Computed values

Crystal  Space group  System  Method  Remark  Result
hexagonal AgAuIn2O4  P-6m2, #187  electrons in the conduction band  HSE06+SOC  -  absolute Seebeck coefficient S(T = 900 K) at doping level N = 1e+18 cm⁻³ -120 μV K⁻¹; absolute Seebeck coefficient S(T = 900 K) at doping level N = 1e+19 cm⁻³ -247 μV K⁻¹; absolute Seebeck coefficient S(T = 900 K) at doping level N = 1e+20 cm⁻³ -136 μV K⁻¹
tetragonal Ag3InAl2Se6  I-4, #82  hole carriers  r2SCAN+SOC  The undoped crystal's own electrons and holes change the coefficient by 10 μV/K or more up to 10¹⁸ per cm³ at 900 K, and the second set's often at heavier doping and lower temperature too. Those values hang on the gap, and on giving electrons and holes the same relaxation time. r2SCAN usually makes a gap too narrow. HSE06 gives these bands a gap of 1.75 eV  absolute Seebeck coefficient S(T = 900 K) at doping level N = 1e+18 cm⁻³ 728 μV K⁻¹; absolute Seebeck coefficient S(T = 900 K) at doping level N = 1e+19 cm⁻³ 543 μV K⁻¹; absolute Seebeck coefficient S(T = 900 K) at doping level N = 1e+20 cm⁻³ 347 μV K⁻¹; absolute Seebeck coefficient S(T = 900 K) at doping level N = 1e+21 cm⁻³ 163 μV K⁻¹
rhombohedral Y3O3S  R-3, #148  electrons in the conduction band  HSE06+SOC  -  absolute Seebeck coefficient S(T = 900 K) at doping level N = 1e+18 cm⁻³ -639 μV K⁻¹; absolute Seebeck coefficient S(T = 900 K) at doping level N = 1e+19 cm⁻³ -444 μV K⁻¹; absolute Seebeck coefficient S(T = 900 K) at doping level N = 1e+20 cm⁻³ -252 μV K⁻¹; absolute Seebeck coefficient S(T = 900 K) at doping level N = 1e+21 cm⁻³ -94 μV K⁻¹
Ba2ZnSb2  Ibam  holes  r2SCAN+SOC  The undoped crystal's own electrons and holes change the coefficient by 10 μV/K or more up to 10¹⁹ per cm³ at 600 K and up to 10¹⁹ at 900 K, and the second set's often at heavier doping and lower temperature too. Those values hang on the gap, and on giving electrons and holes the same relaxation time. r2SCAN usually makes a gap too narrow. HSE06 gives these bands a gap of 0.58 eV  absolute Seebeck coefficient S(T = 900 K) at doping level N = 1e+18 cm⁻³ 58 μV K⁻¹; absolute Seebeck coefficient S(T = 900 K) at doping level N = 1e+19 cm⁻³ 175 μV K⁻¹; absolute Seebeck coefficient S(T = 900 K) at doping level N = 1e+20 cm⁻³ 242 μV K⁻¹; absolute Seebeck coefficient S(T = 900 K) at doping level N = 1e+21 cm⁻³ 101 μV K⁻¹